## FeCo2 (P-3m1), (0001) surface, 12.3 Å film
PBE results
work function Φ: 5.00 eV